Calculations on rhombohedral K2Si3C in R32 (in the Ba2Si3C lattice) with PBE yield a mean NN distance of 2.355 angstrom and a d_avg (K site to first-shell neighbours) of 3.704 angstrom.